Simulation summary

GGA-PBEsol predicts that barium gold arsenide (Ba2AuAs) (R3m, No. 160) has a bulk modulus of 28 GPa.

GFN1-xTB (tight binding) predicts that hexagonal close-packed Ti (-2.4% [1-100] uniaxial strain, lateral dimensions fixed) has an energy relative to the unstrained cell of 6.146 meV/atom and a uniaxial stress, positive in tension of -6.204 GPa.